Calculated properties

Task: estimate the HISS result for a vacancy of Si next to interstitial H in zinc-blende SiGe [F-43m] (an ordered alloy, net spin 2 μB at charge -1 and 1 μB at charge -2) (remark: the spin is unsure; such barriers missed their lab check, and real ones can be far lower).
Answer: Marcus barrier for electron capture in charge state -1 0.00 eV and non-radiative hole-capture barrier by Marcus theory, starting from charge state -2 1.33 eV

Q: What does RPBE on rescaled rev-vdW-DF2 geometries give for Rh in place of one Si atom 0.6 Å below the Ni-terminated δ-Ni2Si(100) surface (axes b < a < c) (remark: the same calculation in rev-vdW-DF2 missed its lab check on pure metals; the clean slab may be magnetic)?
A: The E_sub (Rh replacing Si, solid Rh and Si as references) is 2.19 eV.

Q: What does r²SCAN+rVV10 give for the reaction O-SiH2(NEt2)* + O3 → O-SiH2(NEtCHMe-OOOH)* (oxidant's insertion; following O-H* + SiH2(NEt2)2 → O-SiH2(NEt2)* + HNEt2; the grafted Si is bonded to one O of the surface) on alpha-cristobalite SiO₂ (101) surface, single silanol coverage 4.9 /nm² (1.63 nm² cell) (remark: other bonds change too)?
A: The C-O bond length of the newly formed bond in the product is 1.49 Å and the H-O bond length of the newly formed bond in the product is 0.97 Å.

Task: estimate the r²SCAN result for an O atom (bonded to 2 In and 2 Zn; 3.14 Å from the defect) at an O vacancy holding one H (charge +1; as H on metal; the missing O was bonded to 2 In and 2 Zn; nearest metals Zn at 1.9 Å, Zn at 2.2 Å, In at 2.4 Å, In at 2.4 Å and Zn at 3.1 Å) in indium zinc oxide (amorphous, 1 In per 3 Zn) (remark: such values missed their lab check; a learned potential made the glass).
Answer: C_Q (e²qQ/h) of ¹⁷O 3.87 MHz and ηQ 0.63

Q: What does rev-vdW-DF2 give for the enol of pentane-2,4-dione adsorbed on the clean (100) face of TaC (coverage 0.78 per nm², intact) (remark: the same calculation in r2SCAN+rVV10 missed its lab check)?
A: The adsorbate binding energy Eb (more negative = stronger binding) is -1.73 eV.

Task: estimate the rev-vdW-DF2 result for the band of the antisymmetric C-H stretch of CH3 bonded to Si (6 modes per cell) at the reacting site before the step O-SiMe3* + TiCl4 → O-TiCl3* + SiMe3Cl (earlier: SiMe3(NMe2) binds at O-H and loses NMe2 as HNMe2) on hydroxylated α-Al2O3(0001), with 15.3 bridging OH per nm² (1.4 nm² cell) (remark: not checked against measurements).
Answer: IIR per cell (E ⊥ surface) 30 km/mol

Q: What does PBE0-D3(BJ)/SMD//B3LYP-D4 with 12 explicit outer waters give for the formation of [ZnI₂(H₂O)₂] from [ZnI(H₂O)₅]⁺ and I⁻ in aqueous solution with release of 3 H₂O (remark: the same calculation in ωB97M-V/SMD missed its lab check; the method's mean absolute error on like measurements is 3.3 log units)?
A: The common logarithm of the equilibrium binding constant at 25 °C is 2.8.

Task: estimate the HISS result for P on N's site next to a vacancy of N in wurtzite GaN [P63mc] (net spin 1 μB at charge +2 and 0 μB at charge +1) (remark: one charge is never the lowest (negative U); such values missed their lab check).
Answer: ΔE_rel at q = +2, initial geometry q = +1 0.83 eV, Huang-Rhys parameter for charge state +2, from the relaxed geometry of charge state +1 33, energy of the effective phonon mode at charge +2, 1D configuration coordinate for the +2/+1 transition 22 meV, ΔE_rel at q = +1, initial geometry q = +2 0.95 eV, Huang-Rhys parameter for charge state +1, from the relaxed geometry of charge state +2 33 and energy of the effective phonon mode at charge +1, 1D configuration coordinate for the +2/+1 transition 25 meV

Task: estimate the r²SCAN molecular dynamics result for the recoil ejection of Cl from the surface of aluminum (111) (clean starting surface, added chlorine coverage 14.5 nm⁻²) (kick along the outward normal to the Cl atom, which has 1 Cl-Al bond to the surface and is outermost, 0.83 nm² cell at 0 K) (remark: this method missed its lab check on differences between elements' cohesive energies; from the kinematics of one elastic head-on hit from behind, so not a sputtering threshold).
Answer: E_min for He ions to deliver the threshold recoil 11.4 eV, E_min for Ne ions to deliver the threshold recoil 4.48 eV, E_min for Ar ions to deliver the threshold recoil 4.16 eV, E_min for Kr ions to deliver the threshold recoil 4.95 eV, E_min for Xe ions to deliver the threshold recoil 6.18 eV and threshold electron energy for knock-on ejection 63.0 keV

Q: What does ωB97M-V/SMD//B3LYP-D4 give for TS-1 of the aqueous Si–N bond cleavage of SiH(OH)₂–NHSiH₃ (cluster representing Si3N4) by HF₂⁻ with NH₄⁺ (3 further explicit waters, etchant at 1 mol/L, its parts already together, associative path; at this point: Si-F forms)?
A: The Wiberg bond order between the central Si and the leaving N is 0.79, the q_IAO(central Si) is 1.61 e, the leaving N atom charge (IAO) is -1.19 e and the Wiberg bond index of the forming Si–F bond is 0.19.

Q: What does RPBE on rescaled r²SCAN geometries give for the Mn_Ru–Mn_Ru defect pair in Ru [P6₃/mmc, #194] (96-site supercell, 2.71 Å apart, on lattice sites 2.71 Å apart, sharing 4 host neighbours, antiparallel moments) (remark: the same calculation in r2SCAN missed its lab check on indium's pairs in Cu and Ag; the functionals find different magnetic states)?
A: The binding energy (positive for attraction) is 0.009 eV.

Q: What does binary-encounter-Bethe (BEB) theory on Hartree-Fock orbitals with an ωB97M-V threshold give for gaseous HfCl3(OtBu) (name: (tert-butoxo)trichlorohafnium) (remark: not checked against measurements)?
A: The total electron-impact ionization cross section Q_ion(12 eV) is 0.229 Å² and the total electron-impact ionization cross section Q_ion(15 eV) is 2.01 Å².

Task: estimate the rev-vdW-DF2 result for a parallel bilayer of WS2 on MoS2 sliding from AbA BcB to AbA CaC stacking (sites lettered from the bottom, anions in capitals, strained to a common lattice) (remark: not checked against measurements).
Answer: maximum shear stress along the interlayer sliding path out of AbA CaC 515 MPa

Q: What does PW6B95-D3(BJ)//ωB97X-D3(BJ) give for the gas-phase ligand exchange via proton transfer WBr₅ + HN(CH₃)₂ → W(N(CH₃)₂)Br₄ + HBr (remark: the same calculation in ωB97M-V missed its lab check on transition metals' reaction enthalpies; strong spin-orbit coupling is left out)?
A: The molar reaction enthalpy ΔrH at T = 298 K is -24.9 kJ/mol.

Q: What does ωB97M-V//r²SCAN+rVV10 give for the reaction WF6 → WF5* + F* (dissociative adsorption) on bare monoclinic HfO2(-111) (1.31 nm² cell) (remark: not checked against measurements)?
A: The adsorption energy before reaction, E(adsorbed) − E(separated) is -2.78 eV, the energy of reaction, from isolated reactants to product is -2.80 eV and the product energy referenced to the separated reactants, at the energetically preferred site found is -3.00 eV.

Q: What does PBEsol on HSE06 geometries give for Tc on C's site in C [Fd-3m] (charge +1, spin 1, about Td symmetry, nucleus: C with 4 C at 1.53 to 1.55 Å, 4.39 Å from the atom with the most spin, mean of 12 alike)?
A: The ¹³C isotropic hyperfine parameter a_iso is 0.33 MHz, the b(¹³C) (where A∥ = a + 2b) is 0.22 MHz and the site spin magnetisation (Voronoi-cell integration) is 0.000 electrons.